Simulation summary

Compound  Space group  Case  Theory  out-of-plane distance between the outermost atoms [angstrom]  Cell length a [angstrom]
Si3H  P-3m1  2D form, layer number N = 1  rev-vdW-DF2  10.12  3.852